Calculated properties

We ran the RPA on formation and cohesion (on r2SCAN's orbitals) on L12 Pt3Ti and found that its atomisation energy per atom within the random phase approximation (RPA) is 6.22 eV atom⁻¹.
When Al3Nb12Ti in Pmmm is calculated with the RPA on formation and cohesion (on r2SCAN's orbitals), the atomisation energy per atom within the random phase approximation (RPA) is 6.27 eV atom⁻¹.
When L10 platinum manganese is calculated with the RPA on formation and cohesion (on r2SCAN's orbitals), the atomisation energy per atom within the random phase approximation (RPA) is 4.75 eV atom⁻¹.
When Pb3Ir2 in R-3c is calculated with the RPA on formation and cohesion (on r2SCAN's orbitals), the atomisation energy per atom within the random phase approximation (RPA) is 4.53 eV atom⁻¹ and the ACFDT-RPA formation energy is 0.17 eV atom⁻¹.
When ZnZr6N3 in P21/m is calculated with the RPA on formation and cohesion (on r2SCAN's orbitals), the atomisation energy per atom within the random phase approximation (RPA) is 6.27 eV atom⁻¹.
We ran the RPA on formation and cohesion (on r2SCAN's orbitals) on NaAlPO4F in C2/c and found that its atomisation energy per atom within the random phase approximation (RPA) is 5.23 eV atom⁻¹ and its ACFDT-RPA formation energy is -2.96 eV atom⁻¹.
We ran the RPA on formation and cohesion (on r2SCAN's orbitals) on Ir3CaSi2 in Imma and found that its atomisation energy per atom within the random phase approximation (RPA) is 6.13 eV atom⁻¹ and its ACFDT-RPA formation energy is -0.76 eV atom⁻¹.
We ran the RPA on formation and cohesion (on r2SCAN's orbitals) on IrTc3 in P63/mmc and found that its atomisation energy per atom within the random phase approximation (RPA) is 7.26 eV atom⁻¹ and its ACFDT-RPA formation energy is -0.253 eV atom⁻¹.
When tetragonal WSi2 in I4/mmm is calculated with the RPA on formation and cohesion (on r2SCAN's orbitals), the atomisation energy per atom within the random phase approximation (RPA) is 6.07 eV atom⁻¹ and the ACFDT-RPA formation energy is -0.29 eV atom⁻¹. Experiment gives it a formation enthalpy of -92 kJ/mol (MoSi2-type, C11b, 298 K).
When AlPS4 (aluminum thiophosphate) in P-42c is calculated with the RPA on formation and cohesion (on r2SCAN's orbitals), the atomisation energy per atom within the random phase approximation (RPA) is 3.64 eV atom⁻¹ and the ACFDT-RPA formation energy is -0.73 eV atom⁻¹.
When Li2BF5 in I41/amd is calculated with the RPA on formation and cohesion (on r2SCAN's orbitals), the atomisation energy per atom within the random phase approximation (RPA) is 4.62 eV atom⁻¹ and the ACFDT-RPA formation energy is -3.11 eV atom⁻¹.
When Hf4O in Cmce is calculated with the RPA on formation and cohesion (on r2SCAN's orbitals), the atomisation energy per atom within the random phase approximation (RPA) is 6.70 eV atom⁻¹ and the ACFDT-RPA formation energy is -1.14 eV atom⁻¹.
When OsTc3 in P63/mmc is calculated with the RPA on formation and cohesion (on r2SCAN's orbitals), the atomisation energy per atom within the random phase approximation (RPA) is 7.44 eV atom⁻¹ and the ACFDT-RPA formation energy is -0.068 eV atom⁻¹.
When ZrHf3N in C2/m is calculated with the RPA on formation and cohesion (on r2SCAN's orbitals), the atomisation energy per atom within the random phase approximation (RPA) is 6.72 eV atom⁻¹.
We ran the RPA on formation and cohesion (on r2SCAN's orbitals) on Al2SrSe4 in Cccm and found that its atomisation energy per atom within the random phase approximation (RPA) is 4.02 eV atom⁻¹ and its ACFDT-RPA formation energy is -1.53 eV atom⁻¹.
We ran the RPA on formation and cohesion (on r2SCAN's orbitals) on LiAlSe2 (lithium aluminum selenide) in I-42d and found that its atomisation energy per atom within the random phase approximation (RPA) is 3.67 eV atom⁻¹ and its ACFDT-RPA formation energy is -1.322 eV atom⁻¹.
We ran the RPA on formation and cohesion (on r2SCAN's orbitals) on Li2N8H24Te2 in P-1 and found that its atomisation energy per atom within the random phase approximation (RPA) is 3.17 eV atom⁻¹ and its ACFDT-RPA formation energy is -0.36 eV atom⁻¹.
We ran the RPA on formation and cohesion (on r2SCAN's orbitals) on GaAl(PO4)2 in C2 and found that its atomisation energy per atom within the random phase approximation (RPA) is 5.27 eV atom⁻¹ and its ACFDT-RPA formation energy is -2.58 eV atom⁻¹.
We ran the RPA on formation and cohesion (on r2SCAN's orbitals) on rock-salt YSe in Fm-3m and found that its atomisation energy per atom within the random phase approximation (RPA) is 5.32 eV atom⁻¹ and its ACFDT-RPA formation energy is -2.00 eV atom⁻¹.
When WC-type ruthenium monoboride is calculated with the RPA on formation and cohesion (on r2SCAN's orbitals), the atomisation energy per atom within the random phase approximation (RPA) is 6.38 eV atom⁻¹ and the ACFDT-RPA formation energy is -0.30 eV atom⁻¹.
We ran the RPA on formation and cohesion (on r2SCAN's orbitals) on rutile-type ruthenium(IV) oxide and found that its atomisation energy per atom within the random phase approximation (RPA) is 4.84 eV atom⁻¹ and its ACFDT-RPA formation energy is -1.01 eV atom⁻¹. Measurements on it find a cohesive energy of 5.02 eV per atom (heats of formation) and a formation enthalpy of -305 kJ/mol.
We ran the RPA on formation and cohesion (on r2SCAN's orbitals) on Hf3C2O in C2/m and found that its atomisation energy per atom within the random phase approximation (RPA) is 7.59 eV atom⁻¹ and its ACFDT-RPA formation energy is -1.64 eV atom⁻¹.
When Li2SiSe3 in Cmc21 is calculated with the RPA on formation and cohesion (on r2SCAN's orbitals), the atomisation energy per atom within the random phase approximation (RPA) is 3.42 eV atom⁻¹ and the ACFDT-RPA formation energy is -1.02 eV atom⁻¹.
We ran the RPA on formation and cohesion (on r2SCAN's orbitals) on Ti4C3N in R-3m and found that its atomisation energy per atom within the random phase approximation (RPA) is 6.71 eV atom⁻¹.
We ran the RPA on formation and cohesion (on r2SCAN's orbitals) on delafossite copper scandium oxide in R-3m and found that its atomisation energy per atom within the random phase approximation (RPA) is 5.66 eV atom⁻¹ and its ACFDT-RPA formation energy is -2.63 eV atom⁻¹.
We ran the RPA on formation and cohesion (on r2SCAN's orbitals) on CsCl-type CaHg in Pm-3m and found that its atomisation energy per atom within the random phase approximation (RPA) is 1.52 eV atom⁻¹ and its ACFDT-RPA formation energy is -0.54 eV atom⁻¹. When it is measured, the formation enthalpy is -114 kJ/mol, or -0.589 eV/atom (298 K, Knudsen effusion mass spectrometry).
When NaCl-type yttrium antimonide is calculated with the RPA on formation and cohesion (on r2SCAN's orbitals), the atomisation energy per atom within the random phase approximation (RPA) is 4.93 eV atom⁻¹ and the ACFDT-RPA formation energy is -1.42 eV atom⁻¹. Measurements on YSb (Fm-3m) find a cohesive energy of 911 kJ/mol (heats of formation) and a formation enthalpy of -50 kcal/mol (NaCl type).
We ran the RPA on formation and cohesion (on r2SCAN's orbitals) on Sn2Pt3Mg2 in P-4m2 and found that its atomisation energy per atom within the random phase approximation (RPA) is 4.39 eV atom⁻¹.
When MgS2O7 (magnesium pyrosulfate) in P-1 is calculated with the RPA on formation and cohesion (on r2SCAN's orbitals), the atomisation energy per atom within the random phase approximation (RPA) is 4.17 eV atom⁻¹ and the ACFDT-RPA formation energy is -1.77 eV atom⁻¹.
We ran the RPA on formation and cohesion (on r2SCAN's orbitals) on ZrSnF6 in P2/c and found that its atomisation energy per atom within the random phase approximation (RPA) is 4.99 eV atom⁻¹.
We ran the RPA on formation and cohesion (on r2SCAN's orbitals) on hexagonal Al4SiC4 and found that its atomisation energy per atom within the random phase approximation (RPA) is 5.34 eV atom⁻¹ and its ACFDT-RPA formation energy is -0.26 eV atom⁻¹.
When LiMgAlF6 in P321 is calculated with the RPA on formation and cohesion (on r2SCAN's orbitals), the atomisation energy per atom within the random phase approximation (RPA) is 4.86 eV atom⁻¹ and the ACFDT-RPA formation energy is -3.71 eV atom⁻¹.